- tetragonal Mo$_3$Ti$_5$ in P4/mmm, (110) facet, slab thickness = 11.2 Å: DFT-HSE06 (remark: doubtful: it includes the strain energy of another functional's geometry) surface energy 2.21 J/m2
- cubic RhLaSi in P2$_1$3, (001) facet, slab thickness = 12.7 Å: DFT (LDA) (remark: doubtful: it includes the strain energy of another functional's geometry) surface energy 1.59 J/m2
- tetragonal AuCuRb$_2$Cl$_6$ in I4/mmm, (100) facet, slab thickness = 3.5 Å: DFT-r2SCAN surface energy 0.18 J/m2
- tetragonal ordered Hf$_{0.75}$Zr$_{0.25}$C in P4/mmm, (110) facet, slab thickness = 11.6 Å: DFT-PBEsol surface energy 1.93 J/m2